First-principles data

r²SCAN predicts that an In atom (with a share of the trapped electrons; neighbours O at 2.13, 2.14, 2.21 and 2.24 Å; nearest metal In at 2.81 Å; 1.72 Å from the defect) at an O vacancy (charge 0; the missing O was bonded to 2 In and 1 Ga; nearest metals In at 1.7 Å, In at 1.8 Å, Ga at 2.2 Å, Ga at 2.9 Å and In at 3.4 Å) in low-density amorphous InGaZnO<sub>4</sub> (5.24 g/cm³) (remark: such values missed their lab check, which had only other elements; a learned potential made the glass) has a ¹¹⁵In C_Q of -183 MHz and a quadrupole asymmetry parameter η of 0.57.